We ran PBE0-D3(BJ)//ωB97X-D3(BJ) on the gas-phase ion-pair formation e⁻ + SiF3(NHMe) → SiF3⁻ + NHMe⁺ (rearranged) + e⁻ (remark: not checked against measurements) and found that its thermochemical reaction threshold ΔE(0 K) is 8.40 eV.
We ran CCSD(T)//ωB97X-D3(BJ) on the gas-phase dissociative electron attachment e⁻ + GaMe2(AsH3) → GaMe(AsH3) + CH3⁻ (remark: not checked against measurements) and found that its thermochemical reaction threshold ΔE(0 K) is 1.44 eV.
When the gas-phase electron-impact dissociative ionization e + WOBr4 → WOBr3⁺ + Br + 2e is calculated with ωB97M-V//ωB97X-D3(BJ) (remark: not checked against measurements), the thermochemical reaction threshold ΔE(0 K) is 9.82 eV.
When the gas-phase ion-pair formation e⁻ + Hguan → CH3CHNHC(N(CH3)2)NCH(CH3)2⁺ + CH3⁻ + e⁻ (parent molecule: N,N'-diisopropyl-N'',N''-dimethylguanidine) is calculated with B2GP-PLYP-D3(BJ)//ωB97X-D3(BJ) (remark: not checked against measurements), the thermochemical reaction threshold ΔE(0 K) is 8.89 eV.
We ran CCSD(T)//ωB97X-D3(BJ) on the gas-phase ion-pair formation e⁻ + dmp → (CH3)2NCH2CH2CH⁺ (rearranged) + H⁻ + e⁻ (parent molecule: 3-dimethylaminopropyl radical) (remark: not checked against measurements) and found that its thermochemical reaction threshold ΔE(0 K) is 8.40 eV.
We ran PBE0-D3(BJ)//ωB97X-D3(BJ) on the gas-phase dissociative electron attachment e⁻ + Si(iBu)Cl3 → Si(iBu)Cl2⁻ + Cl (remark: not checked against measurements) and found that its thermochemical reaction threshold ΔE(0 K) is 2.58 eV.
When the gas-phase dissociative electron attachment e⁻ + ZnI → Zn + I⁻ is calculated with PBE0-D3(BJ)//ωB97X-D3(BJ) (remark: not checked against measurements), the thermochemical reaction threshold ΔE(0 K) is -1.76 eV.
We ran ωB97M-V//ωB97X-D3(BJ) on the gas-phase electron-impact dissociative ionization e + CFClBr2 → CFBr2⁺ + Cl + 2e and found that its thermochemical reaction threshold ΔE(0 K) is 11.16 eV.
We ran B2GP-PLYP-D3(BJ)//ωB97X-D3(BJ) on the gas-phase electron-impact dissociative ionization e + TiHF2 → TiF2⁺ + H + 2e (remark: not checked against measurements) and found that its thermochemical reaction threshold ΔE(0 K) is 10.57 eV.
We ran ωB97M-V//ωB97X-D3(BJ) on the gas-phase dissociative electron attachment e⁻ + CF2ClI → CF2Cl + I⁻ (remark: not checked against measurements) and found that its thermochemical reaction threshold ΔE(0 K) is -0.88 eV.
We ran r²SCAN-D4//ωB97X-D3(BJ) on the gas-phase ion-pair formation e⁻ + Hdmamp → dmamp⁺ (rearranged) + H⁻ + e⁻ (parent molecule: 1-dimethylamino-2-methyl-2-propanol, dmamp: 1-dimethylamino-2-methyl-2-propoxyl radical) (remark: not checked against measurements) and found that its thermochemical reaction threshold ΔE(0 K) is 8.40 eV.
We ran PBE0-D3(BJ)//ωB97X-D3(BJ) on the gas-phase dissociative ionization e⁻ + TaCl3 → TaCl2⁺ + Cl + 2 e⁻ (remark: not checked against measurements; a ground state's spin is unsure) and found that its thermochemical reaction threshold ΔE(0 K) is 12.51 eV.